Computed values

r²SCAN+rVV10 gives polar orthorhombic (Pca21) ZrO2 with Sr on 3.12% of the cation sites and compensating vacancies on 1.56% of the O sites ((111) film at +1% biaxial strain, one quasi-random Zr31SrO63 cell, uniform polarization reversal with the polar and spacer layers swapping roles) a transition-state volume per cation of 34.43 Å³ and a calculated Eg (at the transition state) of 4.17 eV.
r²SCAN+rVV10 predicts that silicon-doped Hf0.5Zr0.5O2, monoclinic P21/c polymorph, 6.25% cation-site doping (on a (111) polar-phase template at +3% epitaxial strain, in its own energetically favored orientation, one Hf15Zr15Si2O64 quasirandom configuration) has a cell volume normalized per cation site of 33.89 Å³ and an in-plane film stress, averaged over the two in-plane directions (tensile > 0) of 1.0 GPa.
r²SCAN+rVV10 gives polar orthorhombic (Pca21) Hf0.5Zr0.5O2 with Al on 6.25% of the cation sites, compensating vacancies on 1.56% of the O sites and uncompensated vacancies on 1.56% of the O sites (stress-free, one quasi-random Hf15Zr15Al2O62 cell) a cell volume normalized per cation site of 33.03 Å³ and an average polar anion displacement relative to the fluorite structure of 0.254 Å.
r²SCAN+rVV10 predicts that ZrO2 + 9.38 at.% Cd (cation basis), orthorhombic Pbca, antipolar, with 4.69% of O sites empty to balance the dopant charge (zero stress, one Zr29Cd3O61 special quasirandom structure (SQS)) has a cell volume normalized per cation site of 33.89 Å³.
r²SCAN+rVV10 predicts that iron-doped Hf0.5Zr0.5O2 in the polar Pca2_1 phase, Fe on 6.25% of cation sites with compensating V_O on 1.56% of O sites (zero stress, one Hf15Zr15Fe2O63 special quasirandom structure (SQS)) has a cell volume normalized per cation site of 33.40 Å³, an average polar anion displacement relative to the fluorite structure of 0.263 Å and a total spin magnetic moment per cell, from a ferromagnetic starting configuration of 10 Bohr magnetons.
r²SCAN+rVV10 gives polar orthorhombic (Pca21) HfO2 with Si on 3.12% of the cation sites and Sn on 3.12% of the cation sites (zero stress, one Hf30SiSnO64 special quasirandom structure (SQS)) a cell volume normalized per cation site of 33.04 Å³ and an average polar anion displacement relative to the fluorite structure of 0.254 Å.
r²SCAN+rVV10 gives wurtzite AlN alloyed with Be and Hf at 8.33% and 8.33% of the cation sites, respectively (zero stress, one Al40Be4Hf4N48 special quasirandom structure (SQS)) a cell volume normalized per cation site of 21.02 Å³, a ratio of the c to the a lattice parameter of 1.579 and a ū (cell-averaged internal parameter) of 0.3859.
r²SCAN+rVV10 gives wurtzite GaN alloyed with Zn and Ti at 25% and 25% of the cation sites, respectively (σ = 0, Ga24Zn12Ti12N48 SQS (one configuration), homogeneous P reversal, wurtzite → h-BN-like → inverted wurtzite) a transition-state volume per cation of 22.37 Å³, a c/a ratio at the transition state of 1.349 and a calculated Eg (at the transition state) of 1.00 eV.
r²SCAN+rVV10 gives layered hexagonal (held flat) GaN with Lu on 16.7% of the cation sites (clamped to the wurtzite phase's (0001) plane at -1% biaxial strain, one quasi-random Ga40Lu8N48 cell) a cell volume normalized per cation site of 23.53 Å³, a ratio of the c to the a lattice parameter of 1.608 and an in-plane film stress, averaged over the two in-plane directions (tensile > 0) of -21.2 GPa.
r²SCAN+rVV10 predicts that wurtzite-structure GaN with 25% of its cation sites occupied by Gd (σ = 0, Ga36Gd12N48 SQS (one configuration), homogeneous P reversal, wurtzite → h-BN-like → inverted wurtzite) (remark: 4f levels left out) has a transition-state volume per cation of 25.46 Å³, a c/a ratio at the transition state of 1.391 and a calculated Eg (at the transition state) of 1.38 eV.
r²SCAN+rVV10 gives wurtzite AlN with Cr on 25% of the cation sites (stress-free, one quasi-random Al36Cr12N48 cell) a cell volume normalized per cation site of 21.24 Å³, a ratio of the c to the a lattice parameter of 1.560, a ū (cell-averaged internal parameter) of 0.3895 and a total spin magnetic moment per cell, from a ferromagnetic starting configuration of 36 Bohr magnetons.
r²SCAN+rVV10 gives wurtzite AlN with Y on 16.7% of the cation sites ((0001) film at -2% biaxial strain, one quasi-random Al40Y8N48 cell, uniform polarization reversal through the layered hexagonal structure) a transition-state volume per cation of 21.15 Å³, a c/a ratio at the transition state of 1.549 and a calculated Eg (at the transition state) of 3.02 eV.
r²SCAN+rVV10 predicts that zinc blende Zn0.67Mg0.33O doped with Ge on 2.08% of cation sites, charge-compensated by cation vacancies on 2.08% of cation sites (zero stress, one Zn30Mg16GeO48 special quasirandom structure (SQS)) has a cell volume normalized per cation site of 23.45 Å³.
r²SCAN+rVV10 gives polar orthorhombic (Pca21) Hf0.5Zr0.5O2 with Y on 12.5% of the cation sites and Ta on 12.5% of the cation sites (σ = 0, Hf12Zr12Y4Ta4O64 SQS (one configuration), homogeneous P reversal through Pbcm, O anions traversing the metal planes) a transition-state volume per cation of 33.13 Å³ and a calculated Eg (at the transition state) of 3.99 eV.
r²SCAN+rVV10 predicts that wurtzite AlN alloyed with Ca and Zr at 8.33% and 8.33% of the cation sites, respectively (zero stress, one Al40Ca4Zr4N48 SQS supercell, best unconstrained minimum-energy path found for switching 48 f.u.) has a transition-state volume per cation of 22.81 Å³, a c/a ratio at the transition state of 1.573 and a calculated Eg (at the transition state) of 2.78 eV.
r²SCAN+rVV10 predicts that wurtzite-structure Ga0.75Sc0.25N with 12.5% of its cation sites occupied by In (σ = 0, Ga30Sc12In6N48 SQS (one configuration), homogeneous P reversal, wurtzite → h-BN-like → inverted wurtzite) has a transition-state volume per cation of 24.02 Å³, a c/a ratio at the transition state of 1.336 and a calculated Eg (at the transition state) of 1.76 eV.